Computed values

Task: estimate the HSE06 on r²SCAN geometries result for an O atom (bonded to 1 In and 2 Ga; 2.58 Å from the defect) at an O vacancy (charge 0; the missing O was bonded to 1 In, 1 Ga and 2 Zn; nearest metals Ga at 1.6 Å, In at 1.6 Å, Zn at 2.7 Å, Zn at 2.9 Å and Ga at 3.1 Å) in amorphous InGaZnO_x (In/Ga/Zn molar ratio 1/1/2) (remark: such values missed their lab check; a learned potential made the glass).
Answer: ¹⁷O quadrupole coupling constant (C_Q) 6.40 MHz

Q: What does r²SCAN+rVV10 give for the reaction Ge-S + H2S → Ge-SH + H-S of one molecule with one Ge-S bond in amorphous GeS2 (at one 2.26 Å bond picked as typical, with the attacked Ge bonded to 4 S, and the leaving S to 2 Ge at an angle of 82° to the bond, with the molecule beside it, before it reacts) (remark: a learned potential made the glass)?
A: The net atomic charge on the attacked Ge (Bader) is 1.38 e, the Bader charge of the leaving sulfur is -0.72 e, the net Bader charge on the reacting molecule's S is 0.00 e and the Bader charge of the transferred hydrogen is 0.01 e.

Task: estimate the harmonic transition-state theory on RPBE//rev-vdW-DF2 result for the reaction NH3* + Br* → NH2* + HBr* on Si/Ti-terminated C54-TiSi2(131) (axes a < b < c).
Answer: lg(kf/s⁻¹) at 200 °C, site-normalised, unit coverages -11.9, lg(kf/s⁻¹) at 300 °C, site-normalised, unit coverages -7.8, lg(kf/s⁻¹) at 400 °C, site-normalised, unit coverages -5.0 and base-10 logarithm of the per-site reverse rate constant in s⁻¹ at 300 °C and unit coverages 8.2

Task: estimate the DD-PBE0 on HSE06 geometries result for Ti_Ga in monoclinic gallia (charge 0, spin 1/2, on the Ga site with 6 O at a mean 2.00 Å, about Cs symmetry, nucleus: O with 3 Ga at 1.86 to 2.05 Å and 1 Ti at 2.14 Å, 2.14 Å from the atom with the most spin, mean of 2 alike).
Answer: ¹⁷O isotropic hyperfine coupling constant 1.80 MHz, electron–nuclear dipolar coupling constant T for ¹⁷O (A∥ = A_iso + 2T) -1.18 MHz, quadrupolar coupling constant χ of oxygen-17 -2.88 MHz and Voronoi spin population of the atom 0.016 electrons